DFT results

| compound | symmetry | system | method | remark | result |
|---|---|---|---|---|---|
| wurtzite ZnO | P63mc | Na on Zn's site, charge -1, no free-carrier scattering, 1e20 defects/cm³ | HSE06 (partly with r2SCAN force constants) + T-matrix and Boltzmann transport | the same calculation in r2SCAN missed its lab check on dopants that give free carriers; the defect's scattering is probably a little low; the longest shear waves are probably too slow | mean phonon-defect scattering rate from the force-constant change alone (0.5 THz) 0.025 ns⁻¹; mean phonon-defect scattering rate from the force-constant change alone (1 THz) 0.32 ns⁻¹ |
| tungsten monocarbide (WC) | P-6m2 | isolated [0001] nanowire with a diameter of 1.06 nm, made, 24 atoms/cell, cell formula W₁₂C₁₂ | PBEsol + non-self-consistent spin-orbit coupling on rescaled r2SCAN geometries | functionals differ widely on its moments | density of states at the Fermi level 0.619 states/(eV atom) |
| interstitial H in amorphous In-Ga-Zn oxide (In:Ga:Zn = 1:1:4) | - | charge -1, with H bonded to Zn at 1.67 Å, In at 1.96 Å, and 2.64 Å from the nearest O | DFT-r2SCAN | a learned potential made the glass; this method's wavenumbers just missed their lab check | highest harmonic wavenumber of H 1530 cm-1; Bader charge of H -0.44 e |
| bare W(110) | - | Cl atom (bonded to 3 W of the surface) of adsorbed atomic Cl, coverage 0.88 per nm² | r2SCAN on r2SCAN+rVV10 geometries | - | Bader charge of Cl (ground state) -0.63 e; Bader charge of Cl (with the core hole, counting its charge) -0.13 e; adsorbate's gain of Bader electrons with the core hole (which overstates the charge transfer) 0.49 |
| AlCl3 adsorbed on fluorinated monoclinic HfO2(001), with 7.6 bridging F per nm² | - | coverage 0.95 per nm², intact | ωB97M-V//r2SCAN+rVV10 | not checked against measurements; one of several forms of this termination; the surface is metastable, as it has a lower form | adsorption energy (against half a free Al2Cl6 molecule) -1.80 eV |
| bare TiN(100) | - | reaction Mo(cht)(CO)3 → C10H7MoO3* + H* (by C-H scission, on the surface's metal atoms; Mo(cht)(CO)3 = tricarbonyl(cycloheptatriene)molybdenum) at a full inhibitor layer of butylphosphonic acid (bound by BuPO3H2 → PC4H10O3* + ½ H2; 5.6 per nm²), less one molecule per cell,, 1.78 nm² cell | optB88-vdW//r2SCAN+rVV10 | not checked against measurements; from a constrained structure, not a true saddle; its electronic state is in doubt | activation barrier (from the adsorbed state) 4.48 eV |
| silicon-rich hydrogenated amorphous silicon nitride (SiN:H) with 13% H (modelled as Si52N56H16) | - | reaction Si-Si + H2O → Si-OH + H-Si of one molecule with one Si-Si bond, at one 2.6 Å bond picked for a low transition state, with the attacked Si bonded to 2 N and 2 Si, and the leaving Si to 1 N and 3 Si at angles of 109°, 112° and 126° to the bond | PBE0-D3(BJ) on r2SCAN+rVV10 geometries | barely checked against measurements; the glass is a bond-switching model; probably about 0.2 eV too low, to judge by coupled cluster on molecules | transition-state energy (relative to the free gas and the empty glass) 0.13 eV; activation barrier (from the molecule's lowest state beside the bond) 0.82 eV |
| Y(C₅H₅)₃ in solid form | - | molecules joined by long bonds, space group P21/c, 8 formula units per primitive cell, hypothetical packing copied from the Ho analogue | r2SCAN-D4//rev-vdW-DF2 | the same calculation in rev-vdW-DF2 missed its lab check on differences between like compounds | static sublimation energy (no vibrations) 116.1 kJ/mol; sublimation enthalpy at 298 K (estimated as the static energy minus 2RT) 111.1 kJ/mol; D4 dispersion part of the static sublimation energy 64.7 kJ/mol |
| H₃O⁺-assisted cleavage of the Si–N bond of Si(NHSiH₃)(OH)₂-NHSiH₃ (a Si3N4 model cluster) by HF in water | - | 3 extra explicit H2O, [preassociated etchant] = 1 M, associative mechanism | ωB97M-V/C-PCM//B3LYP-D4 | this method missed its lab check; rough, as its top isn't a saddle; ωB97M-V's Si-N barriers are far below those from measured etch rates | Gibbs energy barrier at 25 °C (largest rise from the reactants or any minimum reached first) 38.5 kJ/mol; log10 of the Eyring rate per bond in s⁻¹ (25 °C, 1 mol/L of preassociated etchant) 6.1 |
| N₃Nb₄ | I4/mmm | interstitial W atom | RPBE on r2SCAN geometries | not checked against measurements | solution energy (against bulk W) 7.63 eV |
| indium monoarsenide (InAs) | F-43m | mode I cleavage on (110) | DFT-r2SCAN | this method missed its lab check; leaves out plastic flow and lattice trapping | Griffith mode-I fracture toughness (lowest over the crack front's directions) 0.292 MPa m^0.5; Griffith mode-I fracture toughness (highest over the crack front's directions) 0.316 MPa m^0.5 |
| gas-phase reaction BMe2(SiH3) → BMe(SiH3) + Me | - | - | ωB97M-V//PBE0-D3(BJ) | not checked against measurements | bond dissociation enthalpy at 298 K 423.2 kJ/mol; Gibbs energy of reaction at 298 K and 1 bar 378 kJ/mol; Gibbs energy of reaction at 500 K and 1 bar 346 kJ/mol; Gibbs energy of reaction at 700 K and 1 bar 314 kJ/mol |
| Si dangling-bond defect of the N_2O≡Si type near the interface of Si₂N₂O on Si(001) | - | 3.5 Å into the amorphous Si2N2O from interface 1, total charge 0, reaction: Si• + HCl → Si-Cl + H | r2SCAN+rVV10 | one path at one site in one model; an end point may not be fully relaxed; the path dips below its start; the products have a lower arrangement; not checked against measurements | reaction energy (final less initial state) 0.11 eV |
| adsorbate-free Co (0001) facet | - | surface Co atom (bonded to 9 Co, and to O of the adsorbate; 0.1 Å above the adsorbate-free surface's top heavy atom; one of 2 alike) beside intact adsorbed MeCHO, coverage 1.19 × 10¹⁴ cm⁻² | RPBE ΔSCF on r2SCAN+rVV10 geometries | about the mean of a spin-split line | core-level Co 2p3/2 binding-energy shift (relative to the substrate's own line) -0.15 eV |
| splitting of a free OsH₃ molecule into neutral OsH₂ and H fragments | - | - | CCSD(T)//ωB97X-D3(BJ) | not checked against measurements | bond dissociation energy at 0 K 2.99 eV |
| amorphous In-Ga-Zn oxide (In:Ga:Zn = 2:2:1) | - | O atom (neighbours Ga at 1.82 Å (which has 4 O), Ga at 1.86 Å (4 O), In at 2.16 Å (4 O); 2.82 Å from the defect) at interstitial H (charge -1; as H on metal; nearest metals In at 1.7 Å, Ga at 2.5 Å, Ga at 2.6 Å, Zn at 3.2 Å and Ga at 3.3 Å) | LAK on r2SCAN geometries | such values missed their lab check; a learned potential made the glass; usually not the lowest form at this charge; includes a lasting rearrangement of the glass | quadrupole coupling C_Q of ¹⁷O 5.28 MHz; field-gradient asymmetry η 0.47 |
| bare cubic TaN(100), distorted | - | B atom (in B2H6; bonded to 3 H, and to N and Ta of the surface) of reacted B2H6 (rearranged), coverage 0.65 per nm² | r2SCAN ΔSCF on r2SCAN+rVV10 geometries | its lab check passed, but had no case like this; the thin slab distorts; the surface is metastable, as it has a lower form; the slab is probably too thin, so it may be 0.4 eV off; other products may be lower | core-level B 1s binding energy (from the Fermi level, calibrated to one measured line) 190.73 eV |
| MoO₂ adsorbed on the Mo (321) facet | - | - | rev-vdW-DF2 | - | zero-point energy change on adsorption 0.04 eV; net Bader charge on the adsorbate -1.56 e; work function change on adsorption (one adsorbate per 1.11 nm²) 0.03 eV; highest harmonic wavenumber of the adsorbate 538 cm-1 |
| Si-terminated IrSi(011) surface with adsorbed P atoms (lattice axes b < a < c) | - | 1.57 nm² surface supercell | rev-vdW-DF2 | - | work function (10.2 per nm²) 4.91 eV; mean Bader charge per adsorbate (10.2 per nm²) -0.12 e; work function (10.8 per nm²) 4.96 eV; mean Bader charge per adsorbate (10.8 per nm²) -0.12 e; work function (15.3 per nm²) 4.93 eV; mean Bader charge per adsorbate (15.3 per nm²) -0.10 e |
| Al3Ni | Pnma | (010) top surface, current in that plane and perpendicular to [001], single crystal with fully diffuse surfaces | r2SCAN + a Boltzmann size-effect model | not checked against measurements; its bulk resistivity comes from a calculation that missed its lab check | thin-film resistivity at 295 K (5 nm thick) 33.6 μΩ cm; thin-film resistivity at 295 K (10 nm thick) 24.2 μΩ cm; thin-film resistivity at 295 K (20 nm thick) 19.1 μΩ cm |
| an isolated pair of neutral S and As atoms | - | lowest electronic state found, relative to the separate atoms | scalar-relativistic LDA | not checked against measurements | interaction energy (0.2 Å apart) 9904.5 eV; interaction energy (0.25 Å apart) 6124.7 eV; interaction energy (0.3 Å apart) 3955.8 eV; interaction energy (0.35 Å apart) 2681.3 eV; interaction energy (0.4 Å apart) 1900.4 eV; interaction energy (0.45 Å apart) 1397.7 eV |
| β-Si₃N₄(0001) slab capped with 6.0 NH₂/nm² and 6.0 NH/nm² | - | etch step (*N)2(*NH)SiF + HF(g) + H2O(g) → (*N)2SiF2···*NH2 + H2O(g) (HF adding across the Si-N back bond (to *NH), with H2O as the proton's relay; biaxially strained by +4%), 1.62 nm² supercell | HSE06-D3(BJ)//r2SCAN+rVV10 with a CCSD(T) cluster correction | not checked against measurements | co-adsorption energy of both molecules before reaction (negative if bound) -1.08 eV; reaction energy (from the separated reactants to the separated products) 0.13 eV; reaction energy (from the separated reactants to the adsorbed products, before desorption) -0.42 eV; desorption energy of the gaseous product 0.55 eV |
| uncovered Cu(111) substrate | - | one impact of a neutral 15 eV Ar atom, impact along the surface normal, target point offset 0.1 Å from the highest Cu, lateral distances 0.10 Å to top Cu and 1.36 Å to subsurface Cu (2.1 Å deep), substrate temperature 0 K | PBEsol molecular dynamics | not checked against measurements; one trajectory, not a mean | number of the slab's bonds left broken 0.00 |
| tetragonal (P42/nmc) ZrO2 with Yb on 18.8% of the cation sites and compensating vacancies on 4.69% of the O sites | - | stress-free, one quasi-random Zr26Yb6O61 cell | r2SCAN+rVV10 | this method missed its lab check; the polar phase is strongly distorted; nearer to cubic than to tetragonal | energy relative to the polar Pca21 phase -67.7 meV per formula unit |
| underdense amorphous InGaZnO₄ of density 5.24 g/cm³ | - | In atom (neighbours O at 2.03, 2.12, 2.17 and 2.32 Å; nearest metal Zn at 2.96 Å; 1.89 Å from the defect) with the most spin in its sphere at an O vacancy (charge +1; the missing O was bonded to 1 In and 3 Zn; nearest metals In at 1.9 Å, Zn at 2.3 Å, Zn at 2.3 Å, Zn at 2.5 Å and Ga at 3.8 Å) | DFT-r2SCAN | a learned potential made the glass; this form is never the stable one in HSE06 | net s spin on the atom (in its PAW sphere) 0.101 electrons; net p spin on the atom (in its PAW sphere) 0.067 electrons; net d spin on the atom (in its PAW sphere) 0.005 electrons |
| metallic silver (Ag) | Fm-3m | impurity-diffusion jump of one palladium atom into a neighboring silver vacancy, jump vector (0, 0.5, 0.5) in fractional coordinates, jump length 2.9 Å | LAK + a wind-force scattering model | the same calculation in r2SCAN missed its lab check | electron-wind coefficient K, the wind's effective charge times the resistivity (negative if pushed along the electron flow) (current along the jump) -83 μΩ cm |
| a-InGaZnO (In:Ga:Zn = 3:1:2) | - | Zn atom (bonded to 4 O; 3.98 Å from the defect) at interstitial H (charge -1; as H on metal; nearest metals In at 1.7 Å, Zn at 2.4 Å, Zn at 2.4 Å, Zn at 2.5 Å and In at 2.8 Å) | LAK on r2SCAN geometries | such values missed their lab check; a learned potential made the glass; usually not the lowest form at this charge | quadrupole coupling C_Q of ⁶⁷Zn -24.5 MHz |
| Sr-doped monoclinic HfO₂ (P21/c) with Sr on 3.12% of cation sites and charge-compensating vacancies on 1.56% of O sites | - | ε_xx = ε_yy = +1% referred to the polar phase's (001) plane, this phase's own lowest-energy orientation, one SQS realization, Hf₃₁SrO₆₃ | r2SCAN+rVV10 | not checked against measurements | mean static permittivity (at fixed strain) 18.0; static permittivity normal to the film (at fixed strain, with its long axis along the film's normal and its twofold axis in the film's plane) 15.2; mean optical permittivity 4.55; lowest principal static permittivity (at fixed strain) 14.9; middle principal static permittivity (at fixed strain) 19.4; highest principal static permittivity (at fixed strain) 19.8 |
| Al(100) slab, initially bare, with F surface coverage of 9.4 atoms per square nanometre | - | reaction F(g) → F(surface), surface unit cell of 1.27 nm² | RPBE//r2SCAN+rVV10 | r2SCAN+rVV10 missed its lab check; a rebuilt layer, which a real surface needn't reach | mean reaction energy (from zero up to this coverage) -5.19 eV |
| aqueous cleavage of the Si-O bond of Si(CH3)3-OSi(OH)3 (a cluster model of a silylated oxide or low-k film) by water (helped by H3PO4) | - | direct mechanism with no adduct intermediate, 3 additional explicit waters, etchant concentration 1 mol/L | ωB97M-V/C-PCM//B3LYP-D4 | this method missed its lab check | Gibbs energy barrier at 25 °C (largest rise from the reactants or any minimum reached first) 110.0 kJ/mol; log10 of the Eyring rate per bond in s⁻¹ (25 °C, 1 mol/L of etchant) -6.5 |
| InCl₂(NH₂)(g) dissociating to InCl₂(g) and NH₂(g) | - | - | ωB97M-V//ωB97X-D3(BJ) | not checked against measurements | bond dissociation energy at 0 K 2.95 eV |
| the reaction HCN* → CH* + N* on Ru(10-15) | - | - | optB88-vdW//rev-vdW-DF2 | the same calculation in rev-vdW-DF2 missed its lab check | activation barrier from the adsorbed reactant 0.86 eV; energy of the transition state relative to the gas-phase reactant -1.64 eV |